Calculated properties

zinc-blende GaAs in F-43m, W on Ga's site, charge 0, spin 1/2, about D2d symmetry, nucleus: Ga with 4 As at 2.45 to 2.46 Å, 8.02 Å from the atom with the most spin, mean of 4 alike; PBEsol on HSE06 geometries (remark: the ground state is unsure; the isotropic part lacks core polarization); isotropic hf interaction constant a of ⁶⁹Ga: 8.82 MHz; axial hyperfine coupling constant b of ⁶⁹Ga (with A∥ = a + 2b): 0.55 MHz
monoclinic gallium sesquioxide, Sb-on-Ga substitution (Sb_Ga), charge +1, spin 1/2, on the Ga site with 6 O at a mean 2.00 Å, about Cs symmetry, nucleus: Ga with 4 O at 1.82 to 1.86 Å, 3.37 Å from the atom with the most spin, mean of 2 alike; DD-PBE0 on HSE06 geometries (remark: this charge is never the stable one; the isotropic part lacks core polarization); isotropic hf interaction constant a of ⁶⁹Ga: 35.9 MHz; axial hyperfine coupling constant b of ⁶⁹Ga (with A∥ = a + 2b): 1.90 MHz
wurtzite gallium mononitride in P6_3mc, Sc–N complex (Sc_Ga–N_i), charge +1, spin 1, about Cs symmetry, nucleus: Ga with 4 N at 1.92 to 1.96 Å, 4.51 Å from the atom with the most spin, mean of 2 alike; HSE06 (remark: the isotropic part lacks core polarization); isotropic hf interaction constant a of ⁶⁹Ga: 5.94 MHz; axial hyperfine coupling constant b of ⁶⁹Ga (with A∥ = a + 2b): 0.91 MHz
zinc-blende gallium monophosphide, Te–vacancy complex (Te_P–V_Ga), charge +1, spin 3/2, about C3v symmetry, nucleus: Ga with 3 P at 2.34 to 2.35 Å and 1 Te at 2.68 Å, 4.58 Å from the atom with the most spin, mean of 3 alike; r2SCAN on HSE06 geometries (remark: the ground state is unsure; the isotropic part lacks core polarization; in a test radical the isotropic part was over 25% off the all-electron value); isotropic hf interaction constant a of ⁶⁹Ga: 4.14 MHz; axial hyperfine coupling constant b of ⁶⁹Ga (with A∥ = a + 2b): 2.68 MHz